First-principles data

HSE run on Co2YGe2 (I4/mmm, #139), (001) plane strained biaxially by +1.5% finished: lowest Γ-point phonon frequency excluding acoustic modes (imaginary reported as negative) = 142.8 cm⁻¹
optPBE-vdW run on MgZrO3 (Imma) finished: V/N = 12.1 Å3/atom
rVV10 run on GeSbSe3 (R-3, #148), under uniaxial strain of +1% in the [1-100] direction, other dimensions fixed finished: calculated VBM–CBM gap = 0.00 eV
BLYP+U run on CuBC4N4 (P-43m, #215) finished: calculated direct gap E_g,dir = 4.278 eV
MACE-MPA-0 (machine-learned potential) run on AuRb4Br3 (Cmmm, #65) finished: formation energy per atom = -1.49 eV atom⁻¹
HSE run on TaHfCSb (P6_3mc, #186) finished: DOS within ~0.2 eV of E_F = 0.193 states/eV per atom
DFT-LDA run on TiMg6O8 (Fm-3m, #225) finished: formation energy per atom = -3.11 eV atom⁻¹
r²SCAN run on KAgSe (P63/mmc) finished: formation energy per atom = -0.82 eV atom⁻¹